First-principles data

KNaRu2As2 (space group P4mm) | r2SCAN+rVV10 | atomic volume 21.2 A^3/atom
CsCu4Sb2 (space group P63/mmc) | r2SCAN+rVV10 | atomic volume 21.9 A^3/atom
rock-salt barium polonide | r2SCAN+rVV10 | atomic volume 45.6 A^3/atom
Tm2Cu2In (space group P4/mbm) | r²SCAN | atomic volume 20.1 A^3/atom